According to PET-OMat-S (machine-learned potential), Ag2CuAl intermetallic in P2/m (remark: without LO-TO splitting) has a highest Γ-point phonon frequency of 255 cm⁻¹.